Computed values

r2SCAN+rVV10 run on Zn3BeTe4 (I-42m), (102) surface, ending in Te over Zn3BeTe2 finished: outward shift δz of outer Te atoms with respect to mid-slab = 0.19 Å
r²SCAN run on (10-1) GdSO5H surface (P2_1/c), outermost layer O (out of O4H2), subsurface O (out of GdO), S, O, Gd (out of GdO), O, O3H2 (out of O4H2) and O finished: outward shift δz of outer O atoms with respect to mid-slab = -0.69 Å